[r2SCAN with HSE06 band edges] CuZn2InSe4 (I-42m), Se vacancy, in the growth that favours it most (remark: further charges may be stable): formation energy with Fermi level at valence band top (charge +2) = 1.12 eV, formation energy with Fermi level at valence band top (charge +1) = 1.63 eV, formation energy with Fermi level at valence band top (charge 0) = 2.08 eV, formation energy with Fermi level at valence band top (charge -1) = 3.94 eV, formation energy with Fermi level at valence band top (charge -2) = 5.49 eV